{"formula": "clean (110) surface of InAs", "case": "surface As atom (bonded to 3 In, and to Al of the adsorbate; 0.2 Å below the adsorbate-free surface's top heavy atom; one of 2 alike) beside the adsorbed product of the step AlMe3 → AlMe2* + Me*, surface coverage 0.64 nm⁻²", "xc": "PBEsol ΔSCF on r2SCAN+rVV10 geometries", "remark": "its lab check passed, but had no case like this; the product may have lower forms", "As 3d5/2 BE shift from the substrate signal [eV]": -0.03}
{"formula": "clean (110) surface of GaAs", "case": "surface As atom (bonded to H and 3 Ga; 0.4 Å below the adsorbate-free surface's top heavy atom) beside the adsorbed product of the step H2 → H* + H* (H2 dissociates at a bond to H), surface coverage 0.74 nm⁻²", "xc": "PBEsol ΔSCF on r2SCAN+rVV10 geometries", "remark": "its lab check passed, but had no case like this; the product may have lower forms", "As 3d5/2 BE shift from the substrate signal [eV]": 0.61}